Calculations on Li4SbNbO6 (space group C2, no. 5) with MACE-MPA-0 (machine-learned potential) (remark: without LO-TO splitting) yield a top zone-centre optical mode of 595 cm-1.
With DFT (PBEsol), we obtain for Ti2ZrPb3O9 (space group Pmm2, no. 25) (under biaxial strain of +0.5% in the (001) plane) a computed electronic band gap of 2.06 eV.